DFT results

2D NbOClI (NbOI₂ prototype), Cl top / I bottom, coherent polarization switching at fixed lattice, s = path length over all atoms | r2SCAN+rVV10 (remark: not checked against measurements) | ferroelectric displacement of the metal cations along the M–O chain axis at s = 0.04 Å: 0.10 angstrom | ferroelectric displacement of the metal cations along the M–O chain axis at s = 0.07 Å: 0.08 angstrom | ferroelectric displacement of the metal cations along the M–O chain axis at s = 0.12 Å: 0.05 angstrom | ferroelectric displacement of the metal cations along the M–O chain axis at s = 0.18 Å: 0.01 angstrom | ferroelectric displacement of the metal cations along the M–O chain axis at s = 0.23 Å: 0.00 angstrom